Simulation summary

## wurtzite AlN with Sc on 41.7% of the cation sites, (0001) film at +2% biaxial strain, one quasi-random Al28Sc20N48 cell, single domain
r²SCAN+rVV10 results
remark: not checked against measurements; functionals disagree widely
piezoelectric coefficient e33: 3.93 C m⁻²